| Crystal | Space group | Case | Method | Remark | Result |
|---|---|---|---|---|---|
| Ag2MnF5 | C2/c | - | DFT-r2SCAN | - | largest local spin magnetic moment μ_spin 3.429 μ_B |
| half-Heusler NiTiSb | - | Pt-for-Ni substitution (PtNi), substituted fraction x = 1/8 | PET-OMat-S (machine-learned potential) | - | substitution energy E_sub -0.34 eV |
| ZnHgMgS3 | No. 44 | (010) slab, film thickness 4.0 Å | DFT-PBEsol | - | ionisation energy 5.89 eV |
| Ni2SnSe3 | No. 164 | (0001) slab, film thickness 5.1 Å | DFT-r2SCAN | - | mean NN distance 2.395 Å; z_max − z_min of the slab's atomic positions 3.178 Å; minimum atomic pair distance r_min 2.348 Å |
| CoInSb | No. 216 | neutral In vacancy (VIn), periodic cell with 24 atoms | MS0 | - | density of states within about 0.4 eV of the Fermi energy 0.761 states/eV per atom |
| CuPdCa3 | No. 11 | (010) slab, film thickness 6.3 Å | r2SCAN+SOC | - | density of states within about 0.2 eV of the Fermi energy 0.605 states/eV per atom |
| ordered Mg0.5Zn0.5SiAs2 | No. 40 | - | SevenNet-0 (machine-learned potential) | - | ΔHf -0.20 eV per atom |
| MgZrPdZn | F-43m | - | r2SCAN+SOC | - | theoretical VBM–CBM gap 0.00 eV |
| FeLaO3 | No. 74 | neutral Fe vacancy (VFe), periodic cell with 40 atoms | DFT-PBEsol | - | density of states within about 0.4 eV of the Fermi energy 0.400 states/eV per atom; spin polarization ratio near the Fermi energy -74.54 %; total spin magnetic moment of the cell 21.95 μ_B; largest local spin magnetic moment μ_spin 3.319 μ_B |
| La5Ag4Sn | P4/mmm | - | DFT-PBEsol | - | ΔHf -0.34 eV per atom |
| NbW2 | P21/m | - | PET-OMAD-S (machine-learned potential) | - | volume 16.3 Å³ per atom |
| IrPTe | No. 61 | N-for-P substitution (NP), substituted fraction x = 1/8 | DFT-HSE06 | doubtful: it includes the strain energy of another functional's geometry | substitution energy E_sub 3.98 eV |
| BiSn3Mg4Sr2 | No. 115 | - | r2SCAN+SOC | - | density of states within about 0.4 eV of the Fermi energy 0.147 states/eV per atom |
| CoCN2 | No. 194 | neutral Co vacancy (VCo), periodic cell with 32 atoms | r2SCAN+rVV10 | - | density of states within about 0.4 eV of the Fermi energy 0.285 states/eV per atom |
| PbIn2F4 | No. 139 | nanosheet, 2L | HISS+SOC | - | theoretical direct gap Eg,dir 2.539 eV |
| InLa | - | (110) slab, ca. 14 Å thick, outermost indium exchanged for gallium | DFT-PBEsol | - | mean NN distance 3.303 Å; out-of-plane distance between the outermost atoms 11.07 Å; nearest-neighbor distance between a substituted site and the rest of the film 3.220 Å |
| Pb5SnS3Te2Se | No. 8 | - | DFT-HSE06 | - | theoretical VBM–CBM gap 0.94 eV |
| Cu3Fe4TmO12 | No. 204 | neutral Fe vacancy (VFe), periodic cell with 40 atoms | DFT-HSE06 | - | total spin magnetic moment of the cell 14 μ_B; largest local spin magnetic moment μ_spin 1.975 μ_B |
| InZnLa2 | No. 123 | (110) slab, film thickness 5.3 Å | HSE12 | doubtful: the cells may differ in a second way, such as a distortion that only some of them made, so their differences needn't come from the stated change | density of states within about 0.2 eV of the Fermi energy 0.906 states/eV per atom |
| GaTa4Te2Se2S4 | No. 44 | - | DFT (LDA) | - | ΔHf -0.89 eV per atom |
| Pt9Ca2Sr | No. 12 | Hf-for-Ca substitution (HfCa), substituted fraction x = 1/6 | DFT-PBEsol | - | density of states within about 0.4 eV of the Fermi energy 0.607 states/eV per atom |
| BeCdSn2As4 | I-4 | - | DFT-PBEsol | - | isotropic shear modulus μ (Hill approximation) 31.25 GPa; Hill-averaged Young's modulus 79.96 GPa; elastic tensor component C11 86.93 GPa; elastic tensor component C12 47.02 GPa; elastic tensor component C13 46.06 GPa; elastic tensor component C33 91.61 GPa |
| InAu3Sc4 | No. 166 | (11-20) slab, film thickness 9.6 Å | DFT-r2SCAN | - | density of states within about 0.2 eV of the Fermi energy 0.623 states/eV per atom |
| Rh2Ta | No. 141 | - | DFT-r2SCAN | - | volume 14.9 Å³ per atom |